Computed values

Q: What does TASK give for CuHg₂GaSe₄ (I-4, #82)?
A: The calculated electronic band gap is 0.16 eV.

Q: What does PBEsol give for RbAgGaF₅ (Pmmm, #47)?
A: The frequency of the lowest Γ-point optical mode (negative values denote imaginary frequencies) is -52.35 cm^-1, the average ε_∞ is 2.335 and the n_avg (long-wavelength limit, mean over directions) is 1.528.

Q: What does PBEsol give for MgCd₄S₅ (I-4m2, #119)?
A: The electron effective mass m* is 0.15 m₀.

Q: What does HSE06 give for PdNi₂Ga (P4/mmm, #123) ((110)-plane biaxial strain: -1.6%) (remark: doubtful: it relaxed to a cell whose proportions differ from the given one's by over 8%)?
A: The average volume per atom is 12.7 Å³ per atom.

Q: What does HSE06 give for InAlSe₂ (Cm, #8)?
A: The average volume per atom is 28.4 Å³ per atom.

Task: estimate the PBEsol result for Ta2CSi (Pmn21).
Answer: bulk modulus B 204 GPa

Q: What does r²SCAN give for Pb4SeS2Te (Pmmm)?
A: The average volume per atom is 29.6 Å³ per atom.

Q: What does r²SCAN+rVV10 give for Cs₃RbPd₂Te₂Se₂ (P1, #1) (remark: doubtful: it includes the strain energy of another functional's geometry)?
A: The ΔE_f is -1.00 eV per atom.

Q: What does r²SCAN give for Mo₂Si₃C₅ (R3m, #160) (+2% equibiaxial strain in (0001), other strain components zero)?
A: The density of states within about 0.2 eV of the Fermi energy is 0.357 states/eV per atom, the strain energy E_s is 14.31 meV atom⁻¹ and the mean in-plane stress σ_∥ (positive = tensile) is 9.733 GPa.

Task: estimate the r²SCAN-L result for NbCo₂B₂ (Fmmm, #69).
Answer: average volume per atom 9.6 Å³ per atom

Task: estimate the PBEsol result for MgIrGa (I4mm, #107) ((001)-plane biaxial strain: +2%).
Answer: frequency of the lowest Γ-point optical mode (negative values denote imaginary frequencies) 157.6 cm^-1

Task: estimate the rVV10 result for Zr2Ti2Se3S5 (Cm) (remark: doubtful: the cells may differ in a second way, such as a distortion that only some of them made, so their differences needn't come from the stated change).
Answer: frequency of the highest optical mode at Γ in the computed cell 339.3 cm^-1